{"formula": "BaAsSe3", "sg": "P21/c", "case": "N on Se's site, site 4e at 0.13 0.19 0.95", "xc": "r2SCAN+rVV10 with HSE06 band edges", "zero phonon line (electron capture at charge 0) [eV]": 1.54, "relaxation energy (electron capture at charge 0) [eV]": 0.64, "mean phonon energy (electron capture at charge 0) [meV]": 26, "lower bound on the Huang Rhys factor (electron capture at charge 0)": 24.5, "classical barrier to nonradiative capture (electron capture at charge 0) [eV]": 0.32, "emission peak if radiative (electron capture at charge 0) [eV]": 0.90}